Computed values

gas-phase abstraction Ru(dmpd)2 + CH3 → Ru(CH3C(CH2)CHC(CH2)CH2)(dmpd) + CH4, dmpd: 2,4-dimethylpentadienyl
functional: transition-state theory with Eckart tunneling on r2SCAN-D4//ωB97X-D3(BJ)
remark: not checked against measurements
common logarithm of the high-pressure limiting rate coefficient in cm³ molecule⁻¹ s⁻¹ at 100 °C: -15.6
common logarithm of the high-pressure limiting rate coefficient in cm³ molecule⁻¹ s⁻¹ at 200 °C: -15.2
common logarithm of the high-pressure limiting rate coefficient in cm³ molecule⁻¹ s⁻¹ at 300 °C: -14.8
common logarithm of the high-pressure limiting rate coefficient in cm³ molecule⁻¹ s⁻¹ at 400 °C: -14.5

H2O(a) → OH(a) + H(a) on the Pt(111) facet
functional: harmonic transition-state theory on optB88-vdW//rev-vdW-DF2
remark: the same calculation in rev-vdW-DF2 missed its lab check on barriers
200 °C forward rate constant, log10(k/s⁻¹): 3.3
300 °C forward rate constant, log10(k/s⁻¹): 4.7
400 °C forward rate constant, log10(k/s⁻¹): 5.7
log10 of the reverse rate constant in s⁻¹ at 300 °C, per site at unit coverages: 10.9
log10 of the reactive sticking coefficient at 300 °C: -6.8

surface vacancy V_Hf on Hf/Si-terminated HfSi2(001) (C49 structure), ideal bulk-truncated surface
functional: PBEsol
remark: not checked against measurements; its lowest form is Si vacancy plus Si on Hf's site; this ideal face wouldn't be stable in equilibrium
effective formation energy, measured from the perfectly stoichiometric bulk crystal at 300 °C: 0.82 eV

gas-phase dissociative electron attachment e⁻ + Mo(NtBu)(OH)2 → Mo(OH)2⁻ + NtBu
functional: r2SCAN-D4//ωB97X-D3(BJ)
remark: not checked against measurements; a ground state's spin is unsure
thermochemical threshold at 0 K: 4.12 eV

gas-phase reaction MoOF4 + SiH(OSiH3)3 → MoH(OSi(OSiH3)3)F4, second reactant: a molecular model of a hydride; surface modeled: silica
functional: PW6B95-D3(BJ)//ωB97X-D3(BJ)
remark: not checked against measurements
H(TS) − H(separated reactants) at 298 K on the singlet (S = 0) surface: 110.5 kJ mol⁻¹

gaseous AsCl2(hmds), hmds: bis(trimethylsilyl)amido
functional: PBE0-D3(BJ)
As-Cl bond length (central atom to ligand): 2.212 Å
As-N bond length (central atom to ligand): 1.807 Å
q(As) of the central atom, IAO: 0.87 e
central-atom As charge from Bader charge analysis: 1.44 e

diamond cubic Si (space group Fd-3m), Al on Si's site next to Au on Si's site, net spin 2 μB at charge 0 and 1 μB at charge -1
functional: HSE06 + one-dimensional multiphonon theory
remark: the spin is unsure; from an extrapolated curve; other routes probably dominate; such values missed their lab check badly, and real capture can be far faster
direct nonradiative multiphonon electron capture cross section at room temperature, initial charge state 0: 6.1e-21 cm²
direct nonradiative multiphonon electron capture cross section at T = 150 K, initial charge state 0: 1.9e-23 cm²
direct nonradiative multiphonon electron capture cross section at T = 450 K, initial charge state 0: 1e-19 cm²
Cn (300 K, direct multiphonon capture, defect charge q = 0 before capture): 1.3e-13 cm³/s
Eσ for electron capture near 300 K, initial charge state q = 0: 0.20 eV
direct MPE hole capture cross section at room temperature (initial charge -1): 3.8e-18 cm²

the reaction cyclo[CH(Si)CHCHCHCH]* → (Cp)* + Si* on Si-terminated tetragonal MoSi2(112)
functional: harmonic transition-state theory on optB88-vdW//rev-vdW-DF2
remark: the same calculation in rev-vdW-DF2 missed its lab check on barriers
200 °C forward rate constant, log10(k/s⁻¹): 10.1
300 °C forward rate constant, log10(k/s⁻¹): 10.9
400 °C forward rate constant, log10(k/s⁻¹): 11.4